First-principles data

RPBE predicts that cubic perovskite KMgF$_{3}$ (biaxially strained by +1% in the (110) plane) has a lowest optical phonon at the zone centre (negative if imaginary) of 122.3 cm⁻¹.
vdW-DF-cx predicts that LaYO$_{3}$ (P3m1) has a lowest optical phonon at the zone centre (negative if imaginary) of 123.0 cm⁻¹.
SevenNet-l3i5 (machine-learned potential) gives RuCo2Si6 (P-3m1) a lowest optical phonon at the zone centre (negative if imaginary) of 99.58 cm⁻¹.
GGA-PBEsol gives In$_{3}$Ag$_{5}$Se$_{4}$ (Cm) a lowest optical phonon at the zone centre (negative if imaginary) of -34.11 cm⁻¹.